Formula	Case	Functional	Remark	Initial-state contribution to the O 1s core-level shift relative to O bonded to C in gas-phase AcOH [eV]
hydroxylated hexagonal La2O3(0001), with 10.0 OH per nm²	O atom (in C2H3O2; bonded to C, and to 2 La of the surface; accepting an H bond from O) of the adsorbed product of the step OH* + AcOH → OAc* + H2O, coverage 0.83 per nm²	r²SCAN ΔSCF on r²SCAN+rVV10 geometries	not checked against measurements; one of several forms of this termination; the surface is metastable, as it has a lower form; the product may have lower forms	-0.64